Q: What does DFT-PBEsol give for the indium gallium aluminum arsenide In₂Ga₂AlAs₅ in I4̄m2, No. 119?
A: The C33 is 94.91 GPa, the C44 is 43.96 GPa, the Poisson's ratio (Hill) is 0.272, the Vickers hardness predicted by an empirical model is 5.183 GPa, the longitudinal acoustic velocity (polycrystalline average) is 4.604 km/s and the transverse wave speed c_T in a polycrystalline solid is 2.578 km/s.

Q: What does DFT-PBEsol give for intermetallic Ti₂CrAg in P4/mmm, No. 123?
A: The C33 is 153.9 GPa, the C44 is 33.95 GPa and the Poisson's ratio (Hill) is 0.382.

Task: estimate the DFT-PBEsol result for Br₅Fr₂NbSe in I4mm, No. 107.
Answer: C33 15.80 GPa, C44 6.59 GPa, Poisson's ratio (Hill) 0.284, longitudinal acoustic velocity (polycrystalline average) 1.862 km/s, transverse wave speed c_T in a polycrystalline solid 1.022 km/s and θ_D^el 104.0 K

Task: estimate the HISS result for the zirconium ruthenium germanide ZrRu₂Ge₂ in I4/mmm, No. 139.
Answer: C33 327.2 GPa, C44 62.28 GPa, Poisson's ratio (Hill) 0.327, longitudinal acoustic velocity (polycrystalline average) 5.831 km/s, transverse wave speed c_T in a polycrystalline solid 2.955 km/s and θ_D^el 389.5 K

Task: estimate the hybrid DFT (HSE06) result for intermetallic NiCu₃ in R3̄m, No. 166.
Answer: C33 236.3 GPa, C44 32.24 GPa, Poisson's ratio (Hill) 0.366, longitudinal acoustic velocity (polycrystalline average) 4.775 km/s, transverse wave speed c_T in a polycrystalline solid 2.197 km/s and θ_D^el 326.4 K

Q: What does DFT-PBEsol give for C₂Sn₂Ta₃Ti in P3m1, No. 156?
A: The C33 is 272.1 GPa, the C44 is 109.0 GPa, the Poisson's ratio (Hill) is 0.292, the longitudinal acoustic velocity (polycrystalline average) is 4.673 km/s, the transverse wave speed c_T in a polycrystalline solid is 2.533 km/s and the θ_D^el is 339.8 K.

Task: estimate the DFT-PBEsol result for ordered NiGa₀.₈Al₀.₂ in P4/mmm, No. 123.
Answer: C33 208.6 GPa, C44 101.9 GPa and Poisson's ratio (Hill) 0.360

Task: estimate the DFT-PBEsol result for intermetallic CaMg₅La₄ in P4/mmm, No. 123.
Answer: C33 46.82 GPa, C44 34.76 GPa and Poisson's ratio (Hill) 0.245

Task: estimate the DFT-PBEsol result for LaPdGa in P-6m2.
Answer: C33 70.95 GPa, C44 22.88 GPa and Poisson's ratio (Hill) 0.409

Q: What does hybrid DFT (HSE06) give for intermetallic BaMg₂AgIn in I4mm, No. 107?
A: The C33 is 48.22 GPa, the C44 is 20.13 GPa and the Poisson's ratio (Hill) is 0.341.

Task: estimate the DFT (LDA) result for Zr2AuGe2 in P4/mbm.
Answer: C33 213.5 GPa, C44 111.8 GPa, Poisson's ratio (Hill) 0.301, longitudinal acoustic velocity (polycrystalline average) 4.956 km/s, transverse wave speed c_T in a polycrystalline solid 2.645 km/s and θ_D^el 338.6 K

Q: What does DFT-PBEsol give for the zirconium tantalum silicide ZrTaSi in I4/mmm, No. 139?
A: The C33 is 345.1 GPa, the C44 is 86.52 GPa and the Poisson's ratio (Hill) is 0.324.